Simulation summary

## Sr2RhNiSi2 (#115)
SevenNet-l3i5 (machine-learned potential) results
remark: without LO-TO splitting
highest Γ-point phonon frequency: 341 1/cm